Calculated properties

When a C–Cu defect pair (C_O–Cuᵢ) in alpha-quartz silica (q = 0, point group C1) is calculated with HSE06 at r2SCAN's lattice, the average distance between the defect C atom and 2 neighboring Si atoms is 1.756 Å.
We ran PBE0-D3(BJ) on the gas-phase reaction TiCp2(OiPr)2 → TiCp2(OH)(OiPr) + propene (remark: not checked against measurements) and found that its 298 K reaction enthalpy is 76.3 kJ/mol and its ΔrS(298 K, 1 bar) is 194 J/(mol K).
We ran GGA-PBEsol on V on Zn(0001) in pseudomorphic registry (remark: the same calculation in r2SCAN+rVV10 missed its lab check on wetting; the program warned about an electronic state) and found that its first-layer binding energy per atom with respect to isolated gas-phase atoms (positive if bound) is 4.83 eV.
We ran CCSD(T)//ωB97X-D3(BJ) on gas-phase silyl group transfer between SiH₃N(CH₃)₂ and SiH₄ producing Si₂H₆ and HN(CH₃)₂ (remark: not checked against measurements) and found that its ΔH_r(T = 298 K) is 50.0 kJ/mol.
When an ordered alloy with Sc on 1 of 6 Al sites in AlN in P63mc (wurtzite structure, neutral Al5ScN6 cell of symmetry P31m, in tension along [0001], other stresses relaxed) is calculated with r²SCAN, the ΔV/V_0 at 15% tensile strain is 10.1 %, the ΔV/V_0 at 16% tensile strain is 11.0 % and the ΔV/V_0 at 17.5% tensile strain is 12.5 %.
We ran B2GP-PLYP-D3(BJ)//ωB97X-D3(BJ) on the gas-phase dissociative electron attachment e⁻ + As2 → As⁻ + As (parent molecule: diarsenic) (remark: not checked against measurements) and found that its thermochemical threshold at 0 K is 3.15 eV.
We ran r²SCAN on the bcc Mo(110) / about 7 Å of melt-quenched MoO2 / fcc Cu(111) junction (the lowest in energy of 3 small samples, listed from the bottom up, matched at 11:14 surface cells, strained by up to 1.7%, each crystal's close-packed rows turned from the last one's by 4°) (remark: this method missed its lab check; a learned potential made the glass; the film has reacted with the leads) and found that its minimum rigid work of separation over all cuts is 1.54 J/m², its relaxed W_sep, weakest rigid-cut plane is 1.20 J/m², its unrelaxed separation work between the underlying Mo and the MoO₂ is 9.37 J/m² and its rigid W_sep between the MoO₂ and the upper Cu is 1.54 J/m².
We ran B2GP-PLYP-D3(BJ)//ωB97X-D3(BJ) on gaseous CuCp(NH3) (name: ammine(cyclopentadienyl)copper) (remark: not checked against measurements; more diffuse functions might bind the anion more) and found that its EA (adiabatic) is 0.15 eV and its VDE of the anion is 0.16 eV.
When the reaction SiHCl3(g) → SiCl3* + H* (dissociative adsorption; SiCl3 goes to the Si atom and H to the Ge atom) at the two atoms of one dimer (bare Si and bare Ge) on Si(001)-(2×1) with all other surface sites capped by H (surface cell area 2.36 nm²) is calculated with RPBE//r2SCAN+rVV10 (remark: r2SCAN+rVV10 missed its lab check on barriers), the E_a (relative to the adsorbed state) is 0.81 eV, the ΔE‡ measured from the infinitely separated reactants is 0.96 eV, the ΔE‡_rev is 2.10 eV and the overall kinetic barrier (largest cumulative energy climb between any state and a later one) is 0.96 eV.
When Ga at a substitutional site (GaGe) in diamond-cubic germanium (lowest-energy configuration for each charge state) is calculated with r²SCAN, the charge-state -1 relaxation volume, Fermi level pinned to the valence band edge is 0.4 Å³, the Ω_rel for q = -1 with E_F at the conduction-band minimum is -7.0 Å³, the rate of change of the formation energy with equibiaxial tensile strain in (001), charge -1, Fermi level at the top of the valence band is -2 meV/% and the strain coefficient of the formation energy for uniaxial stress along [110], tension positive, charge state q = -1, E_F = VBM is -1 meV/%.
When the gas-phase ligand exchange MoOCl4 + Al(CH3)3 → MoO(CH3)Cl3 + Al(CH3)2Cl is calculated with PW6B95-D3(BJ)//ωB97X-D3(BJ) (remark: not checked against measurements), the TS enthalpy at 298 K relative to separated reactants (singlet pathway, step 2 of 2) is -45.5 kJ/mol.
We ran rev-vdW-DF2 on the reaction TiCpNCl* → TiCpCl* + N* on N/Ti-terminated TiN(100) (remark: this method puts whole depositions too far uphill) and found that its ΔE_rxn (species adsorbed separately) is 2.33 eV.